First-principles data

Formula  System  Theory  Remark  Nuclear quadrupole coupling constant C_Q of ¹⁷O [MHz]  Asymmetry parameter η of the electric field gradient tensor
low-density a-InGaZnO₄ model with ρ = 5.53 g·cm⁻³  O atom (bonded to 2 In and 1 Zn; 3.08 Å from the defect) at an O vacancy holding one H (charge -1; as H on metal; the missing O was bonded to 2 In and 1 Ga; nearest metals In at 1.4 Å, In at 2.1 Å, Ga at 2.7 Å, Ga at 3.2 Å and Zn at 3.2 Å)  r2SCAN meta-GGA  such values missed their lab check; a learned potential made the glass; it may ionize in a larger cell; metals trap two of the electrons, and in HSE06 such forms are almost never as stable as charge +1  4.89  0.58